Computed values

| compound | symmetry | functional | result |
|---|---|---|---|
| monoclinic ZrTeSe2 | P21/m | r²SCAN+rVV10 | electric field gradient Vzz at Zr 1.29 ×10²¹ V/m²; η of the EFG at Zr 0.63; absolute value of the nuclear quadrupole coupling constant of zirconium 5.50 MHz; highest pure quadrupole resonance frequency of zirconium 1.55 MHz; electric field gradient Vzz at Te 79.9 ×10²¹ V/m²; η of the EFG at Te 0.04 |
| monoclinic Tl2AlCr2Te6 | C2/m | r²SCAN+rVV10 | electric field gradient Vzz at Cr 0.73 ×10²¹ V/m²; η of the EFG at Cr 0.58; absolute value of the nuclear quadrupole coupling constant of chromium 2.64 MHz; highest pure quadrupole resonance frequency of chromium 1.40 MHz |
| hexagonal LaRu2Ga3 | P6/mmm | r²SCAN | electric field gradient Vzz at La 26.6 ×10²¹ V/m²; η of the EFG at La 0.00; absolute value of the nuclear quadrupole coupling constant of lanthanum 133 MHz; highest pure quadrupole resonance frequency of lanthanum 28.4 MHz; electric field gradient Vzz at Ru 2.10 ×10²¹ V/m²; η of the EFG at Ru 0.00 |
| rhombohedral La3Ag2Zn7 | R-3m | r²SCAN | electric field gradient Vzz at Ag -5.27 ×10²¹ V/m²; η of the EFG at Ag 0.00 |
| Ag2SbTe | Amm2 | r²SCAN | electric field gradient Vzz at Sb 8.20 ×10²¹ V/m²; η of the EFG at Sb 0.49; absolute value of the nuclear quadrupole coupling constant of antimony 108 MHz; highest pure quadrupole resonance frequency of antimony 30.9 MHz; electric field gradient Vzz at Te 29.3 ×10²¹ V/m²; η of the EFG at Te 0.35 |
| monoclinic Mn2TiSe6 | C2/m | r²SCAN+rVV10 | electric field gradient Vzz at Mn -0.96 ×10²¹ V/m²; η of the EFG at Mn 0.88; absolute value of the nuclear quadrupole coupling constant of manganese 7.62 MHz; highest pure quadrupole resonance frequency of manganese 2.06 MHz; electric field gradient Vzz at Ti -1.85 ×10²¹ V/m²; η of the EFG at Ti 0.02 |
| rhombohedral Li3CaCoN3 | R-3 | r²SCAN | electric field gradient Vzz at N 1.80 ×10²¹ V/m²; η of the EFG at N 0.68; absolute value of the nuclear quadrupole coupling constant of nitrogen 0.892 MHz; highest pure quadrupole resonance frequency of nitrogen 0.821 MHz |
| Mg3Sb | Pm-3m | r²SCAN | electric field gradient Vzz at Mg -0.82 ×10²¹ V/m²; η of the EFG at Mg 0.00; absolute value of the nuclear quadrupole coupling constant of magnesium 3.96 MHz; highest pure quadrupole resonance frequency of magnesium 1.19 MHz; electric field gradient Vzz at Sb 0.00 ×10²¹ V/m² |